Simulation summary

NbW4Mo (Amm2), (010) surface, film 6.3 angstroms in thickness by PBEsol (remark: doubtful: the cells may differ in a second way, such as a distortion that only some of them made, so their differences needn't come from the stated change) => work function 4.15 eV
Y2Mg3Si2 (P-1) by r²SCAN => lattice constant a 4.236 Å, lattice constant b 5.668 Å, lattice constant c 7.005 Å, density 3.298 g/cm³, mean distance to the nearest neighbour 2.715 Å, mean distance from Si to its nearest neighbour 2.398 Å
Ba2Sr2SiGe (P-4m2) by PET-MAD-S 1.6 (machine-learned potential) => volume 39.7 Å³/atom
PbCd3Se2Te2 (Pm), neutral Se interstitial, 32-atom cell by r²SCAN => calculated widest gap near the Fermi level 1.400 eV, calculated gap between filled and empty levels 1.400 eV
Nb4MnRuIr6 (C2/m) by HSE06 (remark: doubtful: it includes the strain energy of another functional's geometry) => energy of mixing from Nb2RuIr3 and Nb2MnIr3 in the Cmmm structure 4.644 meV/atom
Be2GeSiAs3P (P1) by MACE-MPA-0+D3(BJ) (machine-learned potential) => energy of formation -0.21 eV/atom
Ba2Al3 (P-1), neutral missing aluminum atom (site 2 of 2), 30-atom cell, Ba-rich growth conditions by BLYP (remark: doubtful: it includes the strain energy of another functional's geometry) => defect formation energy 0.00 eV
CaTlTeI, bromine at the iodine position in a sheet, 1/9 substitution by LDA (remark: doubtful) => ionization energy 6.31 eV